Computed values

- Ta3SbS8 (P63mc): r2SCAN meta-GGA Fermi-level DOS including spin-orbit effects 0.31 per eV per atom
- ordered Ba0.75Sr0.25Au (Im-3m, #229): r2SCAN meta-GGA Fermi-level DOS including spin-orbit effects 0.73 per eV per atom
- Au5Sb (Cmmm, #65): r2SCAN meta-GGA Fermi-level DOS including spin-orbit effects 0.33 per eV per atom
- SrMgAuGa2 (Imm2, #44): r2SCAN meta-GGA Fermi-level DOS including spin-orbit effects 0.40 per eV per atom